DFT results

Task: estimate the r2SCAN + T-matrix and Boltzmann transport result for a substitutional Y impurity at the Ga site (Y_Ga) in gallium nitride (uncharged defects, mean over crystal directions) (remark: this method missed its lab check).
Answer: threshold defect concentration (lowering the lattice thermal conductivity at 300 K by 10%) 6.7e+18 cm⁻³ and threshold defect concentration (lowering the lattice thermal conductivity at 300 K by 50%) 1.1e+20 cm⁻³